Al–Ba pair (neutral atoms, isolated), lowest state found, impact parameter b = 0, vs. E$_{cm}$ by scalar-relativistic MP2 (remark: not checked against measurements) -> minimum internuclear distance at a collision energy of 1 eV 2.426 Å, minimum internuclear distance at a collision energy of 3 eV 2.141 Å, minimum internuclear distance at a collision energy of 10 eV 1.775 Å, minimum internuclear distance at a collision energy of 30 eV 1.457 Å, minimum internuclear distance at a collision energy of 100 eV 1.103 Å, minimum internuclear distance at a collision energy of 300 eV 0.803 Å
gaseous CHFBr2, name: dibromofluoromethane by ωB97X-D3(BJ) -> zero-point energy 0.565 eV, min. harmonic vib. freq. 175 cm^-1, maximum harmonic vibrational wavenumber 3188 cm^-1
zircon (ZrSiO$_{4}$), H in an interstitial position adjacent to H in an interstitial position ($\mathrm{H_{i}}$–$\mathrm{H_{i}}$), ground-state configuration in each charge state by HSE06 hybrid DFT (remark: the pair may not be bound; not checked against measurements) -> ε(0/2-) − E$_{v}$ 5.62 eV, pressure derivative of the (0/-2) level position above the valence-band maximum 11 meV/GPa, linear pressure coefficient of E$_{CBM}$ − ε(0/-2) 17 meV/GPa
pyridine adsorbed on bare Ge(100), with buckled dimers (p(2×2)), molecularly adsorbed at 0.78 per nm² by RPA@PBEsol//r2SCAN+rVV10 (remark: this method missed its lab check) -> energy of adsorption, negative when adsorption is favorable -1.33 eV
decomposition of surface-bound CH$_{3}$CH$_{2}$OH to surface-bound CH$_{2}$CH$_{2}$OH and H on Mo(110) with 5.3 coadsorbed Br atoms per nm², slab area 1.12 × 10⁻¹⁴ cm² per cell by r2SCAN+rVV10//rev-vdW-DF2 (remark: the same calculation in rev-vdW-DF2 missed its lab check on clean surfaces' barriers; any barrier to entering the layer is left out) -> saddle-point energy with respect to the gaseous reactant 0.12 eV
the gas-phase reaction Al(CH3CH(CH3)O)(CH3)2 → Al(CH3CH(CH3)O)(CH3) + CH3 by a collision-limit estimate on PBE0-D3(BJ) with Lindemann falloff (remark: not checked against measurements) -> decadic logarithm of the maximum rate coefficient in s⁻¹ at 300 °C in 100 Pa of N$_{2}$ -12.3
water attack on cluster-modeled MoO$_{3}$ (MoO$_{2}$(OH)-OMoO$_{2}$OH) with Mo-O bond rupture in aqueous solution, +3 explicit H2O, pure H2O, hydrolysis by r2SCAN-D4/SMD//B3LYP-D4 (remark: this method missed its lab check; in ωB97M-V/SMD it lies below a neighboring minimum, so is no barrier from that side; includes the metal's uptake of water; the metal may hold too few waters; forms with a further bridge, which can be much lower, were left out) -> ΔG(separated reactants → TS) at 25 °C for Mo–O rupture 2.9 kJ/mol
beta-Si$_{3}$N$_{4}$, Re at the Si position ($\mathrm{Re_{Si}}$) by r2SCAN with HSE06 band edges (remark: spin-orbit coupling matters here, and is left out; less sure for a partly filled d or f shell; the host's gap may be too narrow) -> ε(2+/+) − E$_{v}$ 0.94 eV, E$_{c}$ − ε(2+/+) 4.82 eV, ε(+/0) − E$_{v}$ 2.34 eV, E$_{c}$ − ε(+/0) 3.43 eV, ε(0/-) − E$_{v}$ 3.58 eV, E$_{c}$ − ε(0/-) 2.19 eV
amorphous In-Ga-Zn-O (In:Ga:Zn = 3:1:1), In atom (bonded to 5 O; to 6 O without the defect; 3.14 Å from the defect) at an O vacancy (charge +2; the missing O was bonded to 2 In and 2 Zn; nearest metals Zn at 2.2 Å, Zn at 2.7 Å, In at 2.9 Å, Ga at 3.1 Å and Ga at 3.1 Å) by LAK on r2SCAN geometries (remark: such values missed their lab check, which had only other elements; a learned potential made the glass) -> quadrupole coupling constant C_Q of ¹¹⁵In 234 MHz
atomic chlorine on the bare NiAl(110) surface, adsorbate density 1.08 nm^-2 by vdW-DF2 -> length of the shortest adsorbate-to-surface Cl-Al bond 2.21 Å
In-Ga-O in the amorphous phase (In:Ga at. ratio 3:1), H atom (neighbours In at 1.92 Å (which has 4 O), In at 2.02 Å (5 O); nearest O at 2.69 and 2.95 Å) at an O vacancy holding one H (charge +1; as H on metal; the missing O was bonded to 3 In and 1 Ga; nearest metals In at 2.1 Å, In at 2.4 Å, In at 2.5 Å, Ga at 3.2 Å and Ga at 3.4 Å) by LAK on r2SCAN geometries (remark: such values missed their lab check, which had only other elements; a learned potential made the glass; includes a lasting rearrangement of the glass; the sign means little, as η is near 1) -> electric quadrupole coupling constant C_Q of the ²H nucleus -0.032 MHz, η$_{Q}$ 0.89
LiIr$_{3}$ (Imm2), r²SCAN meta-GGA geometry, axes labelled b, c, a from longest to shortest by DFT (PBEsol) -> resistivity–mean free path product for transport along a, constant-λ approximation 5.54 ×10⁻¹⁶ Ω m², b-axis ρ₀λ figure of merit in the constant-mean-free-path approximation 10.7 ×10⁻¹⁶ Ω m², c-axis ρ₀λ figure of merit in the constant-mean-free-path approximation 8.56 ×10⁻¹⁶ Ω m², ρ·λ (constant-MFP model, with ρ taken as 3/Tr σ) 7.69 ×10⁻¹⁶ Ω m²
SiH$_{2}$Cl$_{2}$* on Si-terminated TiSi$_{2}$(021) (C49 phase, cell with a < c < b) by detailed balance with unit sticking on rev-vdW-DF2 (remark: this method missed its lab check on binding energies; some starts fell apart, so it may be short-lived) -> log10 of the rate constant for desorption in s⁻¹ at 200 °C 12.7, log10 of the rate constant for desorption in s⁻¹ at 300 °C 13.1, log10 of the rate constant for desorption in s⁻¹ at 400 °C 13.4
SiC (P6$_{3}$mc), 1/3[1-100](0001) slip, glide set by HSE06 on r2SCAN geometries (remark: not checked against measurements) -> γ$_{us}$ (normal relaxation only) 3182 mJ/m², γ-surface energy at the full slip vector, atoms relaxed only perpendicular to the slip plane -35.2 mJ/m²
amorphous In-Ga-Zn-O (In:Ga:Zn = 1:2:1), O atom (bonded to 1 In and 2 Ga; to 2 In and 2 Ga without the defect; 3.16 Å from the defect) at an O vacancy (charge +2; the missing O was bonded to 3 In; nearest metals In at 2.3 Å, In at 2.5 Å, In at 2.7 Å, Ga at 3.3 Å and Ga at 3.9 Å) by HSE06 on r2SCAN geometries (remark: such values missed their lab check; a learned potential made the glass) -> ¹⁷O C_Q 3.42 MHz
bare Ir(111) slab, surface Ir atom (bonded to 9 Ir, and to Cl of the adsorbate; level with the adsorbate-free surface's top heavy atom; one of 3 alike) beside adsorbed atomic Cl, 0.98 nm⁻² coverage by r2SCAN ΔSCF on r2SCAN+rVV10 geometries -> BE(Ir 4f7/2) relative to the Fermi edge with single-line experimental calibration 60.45 eV, Ir 4f7/2 binding energy shift relative to the substrate peak -0.36 eV, Ir 4f7/2 CLS in the initial-state approximation, relative to the substrate peak -0.35 eV, final-state relaxation term in BE(Ir 4f7/2) − BE(substrate Ir 4f7/2) -0.01 eV
gas-phase reaction GaMe(OH)2 → Ga(OH)2 + Me by PBE0-D3(BJ) -> reactant Ga-C distance to the leaving group 1.934 Å, total Wiberg-Mayer bond order to the leaving ligand 0.88, relaxed force constant of the breaking bond 252 N/m, Σq_Bader over the atoms of the leaving ligand, reactant state -0.35 e, vertical electronic dissociation energy (unrelaxed fragments) 361 kJ/mol
loss of one H from SiH$_{2}$OC(CH$_{3}$)(CHC(CH$_{3}$)(O))* to form SiHOC(CH$_{3}$)(CHC(CH$_{3}$)(O))* and H* on cobalt (0001) by rev-vdW-DF2 (remark: the barrier may be far too high, as the path may not begin at the reactant's lowest pose) -> TS Si···H distance (bond cleavage) 2.02 Å, imaginary frequency of the transition state (magnitude, rigid slab) 402 cm^-1, q$_{ads}$(TS), net Bader charge -0.49 e, ZPE(TS) − ZPE(reactant state) -0.01 eV
wurtzite ZnO with 8.33% Be on the cation sublattice, (0001) epitaxial film, +2% biaxial strain, alloy modeled by one Zn$_{44}$Be$_{4}$O$_{48}$ SQS by r2SCAN+rVV10 -> volume per cation site 22.83 Å3, c/a axial ratio 1.547, mean wurtzite u value 0.3900, mean of the two in-plane normal stresses (positive in tension) 4.5 GPa
near-interface oxygen vacancy in a-SiO$_{2}$/a-InGaZnO$_{4}$, structural model 2, 6.6 Å into the amorphous InGaZnO4 from interface 1, total charge 0, reaction: the O vacancy + H2 → 2 H on its cations by RPBE + transition-state theory with a kT/h prefactor (remark: one path at one site in one model; not checked against measurements) -> log10(k$_{f}$/s⁻¹) with zero-point energy correction at 125 °C -2.6, log10(k$_{f}$/s⁻¹) with zero-point energy correction at 400 °C 4.0, log10 of the ZPE-corrected reverse rate constant in s⁻¹ at 125 °C -6.3, log10 of the ZPE-corrected reverse rate constant in s⁻¹ at 400 °C 1.8
single Li interstitial in densified amorphous SiO$_{2}$, q = 0, cell-to-cell mean by PBEsol on r2SCAN geometries (remark: not checked against measurements; the glass is a bond-switching model; charge or spin leaves the guest in some cells) -> barrier to diffuse 10 Å from its lowest-energy site 0.84 eV
tetragonal (P42/nmc) ZrO2 with La on 3.12% of the cation sites and Cl on 1.56% of the anion sites, stress-free, one quasi-random Zr31LaO63Cl cell by DFT (PBEsol) (remark: the same calculation in r2SCAN+rVV10 missed its lab check; the tetragonal cell is distorted, and is tetragonal only on average; functionals disagree widely) -> tr(ε^S)/3 (static, relative) 49.5, lowest principal low-frequency permittivity at constant strain, electronic plus ionic 22.2, intermediate principal value of the clamped static dielectric tensor 53.7, largest principal static dielectric constant at fixed strain 72.6
polar orthorhombic (Pca21) ZrO2 with C on 6.25% of the cation sites, stress-free, one quasi-random Zr30C2O64 cell, single domain, axis 1 the long one and 3 along the polarization as counted from fluorite by HSE06 hybrid DFT (remark: not checked against measurements) -> 33 component of the piezoelectric stress tensor e -0.71 C m⁻², 31 component of the piezoelectric stress tensor e -1.66 C m⁻², 32 component of the piezoelectric stress tensor e -1.35 C m⁻², 15 component of the piezoelectric stress tensor e -0.28 C m⁻², 24 component of the piezoelectric stress tensor e 0.47 C m⁻²
interstitial H in amorphous InGaZnO$_{4}$ (cooling rate of 3 × 10¹² K/s), realization no. 7 of the 168-atom cell, electron chemical potential at the CBM, atomic reference ½H$_{2}$ by HSE06 (relaxed in HSE06) (remark: a learned potential made the glass; not checked against measurements) -> formation energy at the most stable site in charge state +1 -0.71 eV, formation energy at the most stable site in charge state -1 (hydride only at charge -1) 0.67 eV, lowest formation energy over all sites for a hydroxyl next to two trapped electrons at charge -1 0.13 eV